Relaxed structures from a DFT study of the gas-phase protolysis Co(CH2CHCH2)(CO)3 + CH3CH(CH3)OH → Co(CH3CH(CH3)O)(CO)3 + CH3CHCH2

They can include metastable forms and fragments. Learned potentials proposed many of the starting structures.

A free molecule (6 C, 1 Co, 7 H and 4 O atoms, triplet), relaxed in ωB97X-D3(BJ):
18
pbc="F F F"
Co 0.103 1.444 -0.79
C 0.822 -1.075 1.627
H 1.285 -0.33 2.293
H 0.809 -2.048 2.146
H 1.454 -1.176 0.727
C -0.587 -0.631 1.233
H -1.202 -0.588 2.156
C -1.243 -1.625 0.275
H -1.348 -2.622 0.734
H -2.243 -1.269 -0.018
H -0.631 -1.731 -0.638
O -0.563 0.655 0.677
C -0.069 3.315 -1.112
O -0.189 4.432 -1.271
C 1.978 1.22 -1.05
O 3.09 1.025 -1.153
C -0.531 0.744 -2.446
O -0.934 0.259 -3.389

The products' complex (9 C, 1 Co, 13 H and 4 O atoms, singlet), relaxed in ωB97X-D3(BJ):
27
pbc="F F F"
Co 1.383 -0.062 0.18
C 1.086 1.515 1.709
H 0.17 1.163 2.19
H 1.996 1.536 2.314
C 1.025 2.178 0.506
H 1.938 2.671 0.147
C -0.252 2.585 -0.181
H -0.144 2.578 -1.276
H -0.513 3.615 0.117
C 3.162 0.195 0.174
O 4.287 0.365 0.186
C 1.441 -1.545 1.249
O 1.356 -2.472 1.9
C 1.279 -0.018 -1.638
O 1.208 0.001 -2.774
C -0.901 -2.447 -0.808
H -1.568 -2.915 -1.55
H -0.967 -3.025 0.128
H 0.131 -2.526 -1.186
C -1.294 -0.989 -0.555
H -1.249 -0.451 -1.529
C -2.735 -0.896 -0.051
H -2.831 -1.428 0.909
H -3.015 0.156 0.113
H -3.442 -1.338 -0.773
O -0.481 -0.352 0.398
H -1.068 1.908 0.1

The products' complex (9 C, 1 Co, 13 H and 4 O atoms, singlet), relaxed in ωB97X-V:
27
pbc="F F F"
Co 1.393 -0.018 0.203
C 1.086 1.459 1.689
H 0.171 1.129 2.189
H 1.985 1.547 2.31
C 1.012 2.099 0.46
H 1.908 2.633 0.115
C -0.275 2.534 -0.197
H -0.198 2.519 -1.296
H -0.501 3.574 0.101
C 3.171 0.262 0.213
O 4.293 0.446 0.238
C 1.462 -1.547 1.224
O 1.375 -2.483 1.861
C 1.309 -0.058 -1.624
O 1.251 -0.062 -2.76
C -0.914 -2.424 -0.821
H -1.589 -2.867 -1.573
H -0.991 -3.019 0.106
H 0.118 -2.519 -1.202
C -1.284 -0.964 -0.54
H -1.233 -0.406 -1.506
C -2.724 -0.861 -0.034
H -2.824 -1.408 0.919
H -2.993 0.192 0.148
H -3.438 -1.285 -0.761
O -0.466 -0.355 0.428
H -1.105 1.884 0.111
